r2SCAN+rVV10 predicts that Ag2 Sn2 Te3 in P2_1/c has a net magnetic moment of 0.00 μB per atom.